Computed values

ZrZn/AlGaN$_{2}$ (000$\bar{1}$) was studied in r²SCAN with HSE06 band edges (remark: this method failed its lab check), where its electron barrier equals 0.78 eV and its hole barrier equals 3.41 eV.
Within r²SCAN+rVV10 with HSE06 band edges, P-6m2 TaN(10-10) on Fm-3m GeTe(100) (remark: this method failed a lab check: a barrier's change between two metals on one substrate) is found to have an electron barrier of 0.65 eV and a hole barrier of -0.36 eV.
zinc substituting for gallium at the Pt(311)/GaN(10$\bar{1}$0) interface (2.02×10¹⁴ atoms/cm²) was studied in r2SCAN (remark: an idealized interface; this method failed its lab check on Si and Ge), where its electron barrier equals 1.66 eV and its hole barrier equals 0.70 eV.
Within r²SCAN+rVV10 with HSE06 band edges, Pt$_{2}$B (0001) (P6$_{3}$/mmc) deposited on NiO (100) (Fm$\bar{3}$m) (remark: this method failed a lab check: a barrier's change between two metals on one substrate) is found to have an electron barrier of 2.83 eV and a hole barrier of 1.80 eV.